First-principles data

reaction Ir(C2H4)2(Cp)* → Ir(cyclo[CCHCHCHCH])(C2H4)2* + H* on Ir(111) by r2SCAN+rVV10//rev-vdW-DF2 (remark: the same calculation in rev-vdW-DF2 missed its lab check; the barrier may be too low, as DFT didn't follow the whole path; no saddle, as the path falls straight to the products) → energy of the proposed path's top above the adsorbed reactant 0.12 eV, energy of the proposed path's top relative to the gas-phase reactant -1.27 eV